Calculated properties

[PBEsol + non-self-consistent spin-orbit coupling on rescaled r²SCAN geometries] Mo2N in #141, isolated 0.85 nm thick (100) slab, 4 atomic layers, 300 K, current along [001] (remark: not checked against measurements): ballistic conductance per width (Fermi level shifted by -0.2 eV) = 4.57 G₀/nm, ballistic conductance per width (Fermi level shifted by -0.1 eV) = 4.13 G₀/nm, ballistic conductance per width (Fermi level shifted by +0.1 eV) = 4.48 G₀/nm, ballistic conductance per width (Fermi level shifted by +0.2 eV) = 5.65 G₀/nm
[r²SCAN] Ta2N in P-3m1, free-standing 1.87 nm thick (01-11) film, 24 atomic layers, both faces Ta-terminated and cut 0.18 Å above the next N layer, 300 K, current along [11-2-3] (remark: not checked against measurements): ballistic conductance per width (Fermi level shifted by -0.2 eV) = 11.3 G₀/nm, ballistic conductance per width (Fermi level shifted by -0.1 eV) = 12.7 G₀/nm, ballistic conductance per width (Fermi level shifted by +0.1 eV) = 15.2 G₀/nm, ballistic conductance per width (Fermi level shifted by +0.2 eV) = 16.2 G₀/nm